First-principles data

Task: estimate the r2SCAN result for As2S in C2/c, #15.
Answer: net magnetic moment 0.00 μB per atom

Q: What does r2SCAN give for double perovskite Sr2ScTaO6 in P2_1/c, #14?
A: The net magnetic moment is 0.00 μB per atom.

Q: What does r2SCAN give for LiSmO2 in C2/m, #12 (remark: 4f moments left out)?
A: The net magnetic moment is 0.00 μB per atom.

Q: What does r²SCAN+rVV10 give for Ag2HgO2 in C2/c, #15?
A: The net magnetic moment is 0.00 μB per atom.

Q: What does PBEsol give for Ca2HgTeO6 in P-1, #2?
A: The net magnetic moment is 0.00 μB per atom.

Task: estimate the r²SCAN+rVV10 result for LiGa2BrCl6 in C2.
Answer: net magnetic moment 0.00 μB per atom

Q: What does r2SCAN give for HfTaP in Pnma, #62?
A: The net magnetic moment is 0.00 μB per atom.

Q: What does r2SCAN give for Pd4Pt3Cu4 in Immm, #71?
A: The net magnetic moment is 0.00 μB per atom.

Task: estimate the r2SCAN result for NbPt2 in I4/mmm, #139.
Answer: net magnetic moment 0.00 μB per atom

Q: What does PBE give for SrIn2P2 in P6_3/mmc, #194?
A: The net magnetic moment is 0.00 μB per atom.

Q: What does r2SCAN give for Li2HgHfF8 in I-4?
A: The net magnetic moment is 0.00 μB per atom.

Q: What does r2SCAN give for Ra2FeMoO6 in R-3m, #166 (remark: the magnetic order is undecided)?
A: The net magnetic moment is 0.40 μB per atom.

Q: What does r²SCAN+rVV10 give for Cs2Mn7As4Te2 in Pmm2, #25?
A: The net magnetic moment is 0.33 μB per atom.

Task: estimate the r2SCAN result for CoMnSe3 in Cc, #9.
Answer: net magnetic moment 0.00 μB per atom

Q: What does PBE give for ZrTaIr2 in P4/mmm, #123?
A: The net magnetic moment is 0.00 μB per atom.

Task: estimate the r²SCAN+rVV10 result for Na3CaCl3 in Pm-3m, #221.
Answer: net magnetic moment 0.00 μB per atom

Task: estimate the r2SCAN result for MnCoP2 in Pmn2_1, #31 (remark: the magnetic order is undecided).
Answer: net magnetic moment 0.00 μB per atom

Q: What does r²SCAN+rVV10 give for Li2RuCdSn in R3m?
A: The net magnetic moment is 0.00 μB per atom.

Task: estimate the PBE result for TlAgTe in P-62m, #189.
Answer: net magnetic moment 0.00 μB per atom

Q: What does PBE give for hexagonal perovskite cesium magnesium chloride?
A: The net magnetic moment is 0.00 μB per atom.

Task: estimate the r²SCAN+rVV10 result for Na2SiO3 in Cmc21.
Answer: net magnetic moment 0.00 μB per atom

Q: What does HSEsol give for KSn2Cl5 in P2_1/c, #14?
A: The net magnetic moment is 0.00 μB per atom.

Q: What does PBE give for V2(BO3)(CO3) in R32, #155?
A: The net magnetic moment is 0.50 μB per atom.

Task: estimate the PBE result for NiWN2 in Cmcm, #63.
Answer: net magnetic moment 0.00 μB per atom